First-principles data

[SevenNet-l3i5 (machine-learned potential)] Pt4Ni5 (No. 139), -0.8% biaxial strain in the (001) plane: energy difference ΔE with respect to the unstrained lattice = 1.248 meV/atom, average in-plane stress (tensile positive) = -1.937 GPa
[DFT-PBEsol] In5AlP5Sb (Pmm2), -1% uniaxial strain along [100]: energy difference ΔE with respect to the unstrained lattice = 0.714 meV/atom, stress along the uniaxial loading direction (positive for tension) = -0.877 GPa
[MACE-MPA-0 (machine-learned potential)] Mn4NiC2As (No. 187), +0.8% biaxial strain in the (11-20) plane: energy difference ΔE with respect to the unstrained lattice = 0.697 meV/atom, average in-plane stress (tensile positive) = 1.302 GPa
[PET-OMat-S (machine-learned potential)] Pb2RuTaO6 (P4/mmm), +2% biaxial strain in the (110) plane, other dimensions held: energy difference ΔE with respect to the unstrained lattice = 11.44 meV/atom, average in-plane stress (tensile positive) = 6.621 GPa
[MACE-MPA-0 (machine-learned potential)] Sr3In2O6 (No. 139), -1.5% biaxial strain in the (001) plane: energy difference ΔE with respect to the unstrained lattice = 4.854 meV/atom, average in-plane stress (tensile positive) = -3.241 GPa
[PET-OMAD-S (machine-learned potential)] TaZn7 (No. 225), +3% uniaxial strain along [111], other dimensions held: energy difference ΔE with respect to the unstrained lattice = 6.960 meV/atom, stress along the uniaxial loading direction (positive for tension) = 4.885 GPa
[PET-MAD-S 1.6 (machine-learned potential)] WMoRu5Ag (No. 38), +2.4% biaxial strain in the (001) plane, other dimensions held: energy difference ΔE with respect to the unstrained lattice = 28.78 meV/atom, average in-plane stress (tensile positive) = 12.96 GPa
[r2SCAN+SOC] BaZnSb2 (No. 129), +2.4% biaxial strain in the (001) plane: energy difference ΔE with respect to the unstrained lattice = 9.130 meV/atom, average in-plane stress (tensile positive) = 1.951 GPa
[DFT-r2SCAN] Y7Ni2TeSe (No. 44), +1% uniaxial strain along [001], other dimensions held: energy difference ΔE with respect to the unstrained lattice = 0.762 meV/atom, stress along the uniaxial loading direction (positive for tension) = 0.890 GPa
[EAM (force field)] TiW2Mo4Al (No. 160), +1% uniaxial strain along [0001]: energy difference ΔE with respect to the unstrained lattice = 1.256 meV/atom, stress along the uniaxial loading direction (positive for tension) = 2.455 GPa
[PET-MAD-S 1.6 (machine-learned potential)] Sr2Zn3Ga4Si (No. 115), +1.6% biaxial strain in the (001) plane, other dimensions held: energy difference ΔE with respect to the unstrained lattice = 3.671 meV/atom, average in-plane stress (tensile positive) = 1.777 GPa
[DFT-PBEsol] ordered Si0.5Ge0.25Sn0.25 (No. 10), +1.5% biaxial strain in the (010) plane: energy difference ΔE with respect to the unstrained lattice = 4.429 meV/atom, average in-plane stress (tensile positive) = 1.990 GPa
[MACE-MPA-0 (machine-learned potential)] Pd2Co3Ni2 (No. 160), -2% biaxial strain in the (11-20) plane: energy difference ΔE with respect to the unstrained lattice = 11.42 meV/atom, average in-plane stress (tensile positive) = -7.490 GPa
[DFT-PBEsol] Sc2HfZr2Co2 (P1), +2% uniaxial strain along [100]: energy difference ΔE with respect to the unstrained lattice = 2.323 meV/atom, stress along the uniaxial loading direction (positive for tension) = 1.867 GPa
[MACE-MPA-0 (machine-learned potential)] ZnGaAlS4 (I-4), +1.2% biaxial strain in the (001) plane: energy difference ΔE with respect to the unstrained lattice = 1.046 meV/atom, average in-plane stress (tensile positive) = 0.645 GPa
[DFT-r2SCAN] ordered RbTa0.5Nb0.5O3 (No. 44), +2.25% shear strain between [010] and [100]: energy difference ΔE with respect to the unstrained lattice = 2.289 meV/atom, shear stress = 2.398 GPa
[PET-OMAD-S (machine-learned potential)] HfPd4Al3 (No. 166), -2% biaxial strain in the (0001) plane: energy difference ΔE with respect to the unstrained lattice = 6.949 meV/atom, average in-plane stress (tensile positive) = -3.673 GPa
[PET-OMat-S (machine-learned potential)] Hf3IrPdIn3 (No. 174), -2% biaxial strain in the (11-20) plane: energy difference ΔE with respect to the unstrained lattice = 8.729 meV/atom, average in-plane stress (tensile positive) = -3.515 GPa
[DFT-PBEsol] Ba2ZnSeO6 (Fm-3m), +1.2% uniaxial strain along [001]: energy difference ΔE with respect to the unstrained lattice = 0.281 meV/atom, stress along the uniaxial loading direction (positive for tension) = 0.758 GPa
[PET-MAD-S 1.6 (machine-learned potential)] PtN2 (No. 205), +0.8% biaxial strain in the (001) plane: energy difference ΔE with respect to the unstrained lattice = 2.681 meV/atom, average in-plane stress (tensile positive) = 5.685 GPa
[DFT-PBEsol] Cs3AuGe4 (No. 59), -1.5% uniaxial strain along [010]: energy difference ΔE with respect to the unstrained lattice = 0.545 meV/atom, stress along the uniaxial loading direction (positive for tension) = -0.321 GPa
[rVV10] C12H16Cl2AuN4O2 (No. 2), -1.6% biaxial strain in the (001) plane: energy difference ΔE with respect to the unstrained lattice = 0.365 meV/atom, average in-plane stress (tensile positive) = -0.386 GPa
[PET-OMat-S (machine-learned potential)] SiSn (F-43m), +1.5% biaxial strain in the (111) plane, other dimensions held: energy difference ΔE with respect to the unstrained lattice = 5.121 meV/atom, average in-plane stress (tensile positive) = 1.851 GPa
[MACE-MPA-0 (machine-learned potential)] LaLuV2O8 (No. 119), -1.6% biaxial strain in the (100) plane: energy difference ΔE with respect to the unstrained lattice = 7.054 meV/atom, average in-plane stress (tensile positive) = -5.083 GPa
[PET-OMat-S (machine-learned potential)] CuGa4AlTe8 (No. 111), +1.5% uniaxial strain along [001]: energy difference ΔE with respect to the unstrained lattice = 0.706 meV/atom, stress along the uniaxial loading direction (positive for tension) = 0.486 GPa
[PET-MAD-S 1.6 (machine-learned potential)] ordered MgSn0.5Si0.5As2 (No. 82), +1% biaxial strain in the (100) plane: energy difference ΔE with respect to the unstrained lattice = 1.206 meV/atom, average in-plane stress (tensile positive) = 0.742 GPa
[PET-OMAD-S (machine-learned potential)] Cu3AsS4 (I-42m), +2.4% biaxial strain in the (100) plane, other dimensions held: energy difference ΔE with respect to the unstrained lattice = 10.48 meV/atom, average in-plane stress (tensile positive) = 3.732 GPa
[MACE-MPA-0 (machine-learned potential)] LiCrO2 (No. 12), -0.75% biaxial strain in the (001) plane (remark: doubtful): energy difference ΔE with respect to the unstrained lattice = 1.185 meV/atom, average in-plane stress (tensile positive) = -2.789 GPa
[MACE-MPA-0 (machine-learned potential)] Co4NiVS8 (No. 160), +3% biaxial strain in the (0001) plane, other dimensions held: energy difference ΔE with respect to the unstrained lattice = 19.60 meV/atom, average in-plane stress (tensile positive) = 6.538 GPa
[r2SCAN+D3(BJ)] PNO2F6 (No. 12), -1% biaxial strain in the (001) plane: energy difference ΔE with respect to the unstrained lattice = 0.890 meV/atom, average in-plane stress (tensile positive) = -0.440 GPa
[WC] NbP2 (No. 12), +3% biaxial strain in the (001) plane: energy difference ΔE with respect to the unstrained lattice = 25.19 meV/atom, average in-plane stress (tensile positive) = 8.148 GPa
[DFT-PBEsol] NaSrRhF6 (P312), +2.4% biaxial strain in the (0001) plane: energy difference ΔE with respect to the unstrained lattice = 3.155 meV/atom, average in-plane stress (tensile positive) = 1.424 GPa